{"formula": "SrZr2O5", "sg": "Pnma", "xc": "DD-r2SCANH with spin-orbit coupling", "excess of the least direct gap over the band gap by DD-r2SCANH [eV]": 0.02}
{"formula": "Nb36PdSi23", "sg": "Pmm2", "case": "ISPIN = 1", "xc": "r2SCAN", "volume [Å³ per atom]": 15.9}
{"formula": "hexagonal Ge2Sb2Te5", "sg": "P-3m1", "xc": "r2SCAN+rVV10", "volume [Å³ per atom]": 29.9}
{"formula": "tetradymite (Bi2Te2S)", "xc": "r2SCAN", "electronic permittivity by r2SCAN": 17.08}
{"formula": "Ti3GaN", "sg": "Pm-3m", "xc": "r2SCAN", "formation energy [eV per atom]": -1.07}
{"formula": "CsSnSbTe3", "sg": "P3m1", "xc": "r2SCAN+rVV10", "bulk modulus [GPa]": 33}
{"formula": "rhombohedral BiAlO3", "sg": "R3c", "experiment": "static permittivity = 94.2 (rhombohedral, ceramic, 298 K)", "xc": "r2SCAN", "static dielectric constant": 47.7}
{"formula": "Sc6Te2Se", "sg": "C2/m", "case": "(310) surface plane", "xc": "r2SCAN", "surface energy [J/m²]": 0.83}
{"formula": "Al7TaSi16O42(O2)3", "sg": "P1", "case": "ISPIN = 1", "xc": "r2SCAN+rVV10", "volume [Å³ per atom]": 12.0}
{"formula": "Sr(VO)2(PO4)2", "sg": "Fdd2", "xc": "HSE06", "formation energy [eV per atom]": -2.67}
{"formula": "Ti5GaSb2", "sg": "I4/mcm", "xc": "r2SCAN", "formation energy [eV per atom]": -0.62}
{"formula": "Ba2Nb2TeO10", "sg": "Pbca", "xc": "r2SCAN+rVV10", "formation energy [eV per atom]": -2.74}
{"formula": "NdNiB5O10", "sg": "P21/c", "case": "ion: Cu, by: interstitial, directions: 1", "xc": "a learned potential (on structures that it relaxed and DFT didn't)", "migration barrier for interstitial Cu along the easiest path, by a learned potential [eV]": 1.017}
{"formula": "AlB2-type ZrB2", "sg": "P6/mmm", "case": "dilute Sr solute", "xc": "r2SCAN", "heat of solution of Sr on Zr's site [eV]": 1.71, "heat of solution of Sr on Zr's site at saturation [eV]": 2.94, "change of volume by one atom of Sr on Zr's site [Å³]": 8.8}
{"formula": "LiVO3", "sg": "P21/c", "xc": "r2SCAN+rVV10", "bulk modulus [GPa]": 49}
{"formula": "Y3RuO7", "sg": "C2221", "case": "(110) surface plane", "xc": "r2SCAN", "remark": "may be polar", "surface energy [J/m²]": 1.25}
{"formula": "CuAlP2S6", "sg": "R3", "xc": "HSE06+D3", "net magnetic moment [μB per atom]": 0.00}
{"formula": "trirutile-type Bi2MgO6", "experiment": "optical gap = 1.61 eV (diffuse reflectance)", "xc": "HSE06", "computed least direct gap [eV]": 1.21, "density [g/cm³]": 7.91, "energy above competing phases [meV/atom]": 54}
{"formula": "Tl4V2O7", "sg": "P-3m1", "xc": "HSE06", "computed band gap [eV]": 3.26}
{"formula": "SrLa4Si3O13", "sg": "P63", "xc": "HSE06", "computed least direct gap [eV]": 6.47, "computed band gap with spin-orbit coupling [eV]": 6.47}
{"formula": "Nb2Co3Ge", "sg": "P63/mmc", "case": "(10-11) surface plane, ISPIN = 1", "xc": "PBEsol", "work function [eV]": 4.08}
{"formula": "TiTa2", "sg": "P42/mnm", "xc": "r2SCAN", "elongation of the equilibrium shape": 1, "flatness of the equilibrium shape": 1.02, "share of the equilibrium shape on its main form of face [%]": 20.7, "mean surface energy of the equilibrium shape [J/m²]": 2.42, "formation energy of a 5 nm particle [eV per atom]": 0.372, "sphericity of the equilibrium shape": 0.98}
{"formula": "RuIr3O8", "sg": "Immm", "xc": "r2SCAN", "shear modulus [GPa]": 108, "Young's modulus [GPa]": 288}
{"formula": "CaMgNi3B", "sg": "P6/mmm", "xc": "r2SCAN+rVV10", "density [g/cm³]": 5.10, "energy above competing phases [meV/atom]": -6, "cohesive energy [eV/atom]": 4.48, "states at Fermi level [per eV per atom]": 0.40}
{"formula": "CsNbB2O6", "sg": "Pmn21", "xc": "HSE06+D3", "computed band gap [eV]": 4.91}
{"formula": "BaPtSn", "sg": "P213", "xc": "r2SCAN", "shear modulus [GPa]": 18, "Young's modulus [GPa]": 48}
{"formula": "Cs2ZnTe2", "sg": "Ibam", "xc": "r2SCAN+rVV10", "net magnetic moment [μB per atom]": 0.00}
{"formula": "Ca6MgAg2", "sg": "Immm", "xc": "r2SCAN", "shear modulus [GPa]": 11, "Young's modulus [GPa]": 29}
{"formula": "Li2ZrN2", "sg": "P-3m1", "xc": "r2SCAN+rVV10", "shear modulus [GPa]": 124, "Young's modulus [GPa]": 290}
{"formula": "Pd8C", "sg": "Fm-3m", "xc": "r2SCAN", "formation energy [eV per atom]": 0.06}
{"formula": "Y4Al2N", "sg": "I4/mmm", "xc": "PBEsol", "remark": "with most of the surface rearranged", "elongation of the equilibrium shape": 1}
{"formula": "TlLa(CO3)2", "sg": "C2/c", "xc": "G0W0 with spin-orbit coupling", "computed band gap [eV]": 6.99}